Calculations on neutral Cu<sub>Se</sub> in Cu<sub>3</sub>MoSe<sub>4</sub> in P-43m (32-atom cell, from the pure elements) with r2SCAN yield a defect formation energy of 2.94 eV. Calculations on Ga substituting for In in Pd7In in Fm-3m (1 in 4) with r2SCAN+SOC yield a density of states within about 0.4 eV of the Fermi level of 1.127 states/eV per atom. Calculations on Sn<sub>7</sub>Cu<sub>4</sub>Ni<sub>2</sub>Sb in Pm with r2SCAN yield a computed band gap of 0.00 eV. Calculations on a sheet of ThOHCl in R-3m (1 layer) with rVV10 yield an ionization energy of 8.06 eV. With r2SCAN+D4, we obtain for InBiSb<sub>2</sub>Se<sub>6</sub> in Cm an energy of formation of -0.41 eV/atom. Calculations on a neutral P vacancy (4-fold site) in RbZn4P3 in R-3m (32-atom cell) with HISS (remark: doubtful) yield a net spin moment of the cell of 0.500 μB and a largest spin moment on one atom of 0.051 μB. With PBEsol+D3(BJ), we obtain for a (11-20)-oriented surface of PbBaF<sub>6</sub> in R-3 (7.4 Å film) an ionization energy of 9.13 eV. Calculations on Co<sub>Au</sub> in AgAu<sub>2</sub>Pd<sub>9</sub> in P4/mmm (1 in 4) with PBEsol yield a density of states within about 0.4 eV of the Fermi level of 1.189 states/eV per atom, a spin polarisation near the Fermi level of -17.87 % and a largest spin moment on one atom of 2.206 μB. Calculations on BaZn2SiGeO7 in P21/m with PBEsol yield an energy of formation of -2.22 eV/atom. Calculations on neutral V<sub>Ru</sub> in FeRuSr<sub>2</sub>O<sub>6</sub> in C2/m (40-atom cell) with r2SCAN yield a net spin moment of the cell of 23.96 μB and a largest spin moment on one atom of 3.062 μB. Calculations on a sheet of ScSb5Se3Te6 in Cm (2 layers) with MS1 (remark: doubtful) yield an electron affinity of 4.59 eV. With r2SCAN, we obtain for a (1 1 0)-oriented surface of ZnAu<sub>2</sub>Hf in Fm-3m (6.9 Å film) a work function of 4.21 eV.